Calculated properties

According to scalar-relativistic ωB97M-V, an isolated C⁰–Au⁰ atom pair (lowest state found, referenced to the free atoms) (remark: not checked against measurements) has a two-body interaction energy at 1.1 Å separation of 26.04 eV, a two-body interaction energy at 1.2 Å separation of 14.13 eV, a two-body interaction energy at 1.3 Å separation of 6.859 eV, a two-body interaction energy at 1.4 Å separation of 2.467 eV, a two-body interaction energy at 1.5 Å separation of -0.111 eV and a two-body interaction energy at 1.6 Å separation of -1.545 eV.
According to scalar-relativistic r2SCAN, an isolated Kr⁰–W⁰ atom pair (lowest state found, referenced to the free atoms) (remark: not checked against measurements; lacks spin-orbit coupling, which matters here) has a two-body interaction energy at 3 Å separation of 0.096 eV and a two-body interaction energy at 3.25 Å separation of 0.019 eV.